DFT results

With LAK on r2SCAN geometries, we obtain for a Zn atom (bonded to 4 O; 2.10 Å from the defect) at an O vacancy holding one H (charge +1; as H on metal; the missing O was bonded to 1 In, 1 Ga and 1 Zn; nearest metals Ga at 1.8 Å, Zn at 2.1 Å, In at 2.4 Å, Zn at 3.0 Å and Ga at 3.5 Å) in amorphous InGaZnO4 (a-InGaZnO4) (remark: such values missed their lab check; a learned potential made the glass; includes a lasting rearrangement of the glass) a ⁶⁷Zn NQCC (C_Q) of 21.2 MHz.